r²SCAN predicts that a Co$_{Hf}$ center in baddeleyite-type HfO$_2$ (net magnetization 4 μB (q = -1), 3 μB (q = -2)) (remark: the host also self-traps holes; such energies were too low in their lab check) has a vertical emission energy if radiative (hole capture at charge -2) of 0.99 eV and a vertical photoionization energy (hole release from charge -1) of 2.65 eV.